{"formula": "a-SiO2 (4.1 OH/nm²)", "case": "band of the symmetric Si-C stretch of CH3 bonded to Si (one mode per cell) at the reacting site before the step O-H* + O-SiMe2(NMe2)* → (O)2SiMe2* + HNMe2 (earlier: SiMe2(NMe2)2 binds at O-H and loses NMe2 as HNMe2), lateral cell size 1.5 nm²", "xc": "DFT (PBEsol)", "remark": "such values missed their lab check in r2SCAN+rVV10; one small patch, and a learned potential made the glass; less sure, as it couples to atoms that were held", "harmonic wavenumber [cm-1]": 698}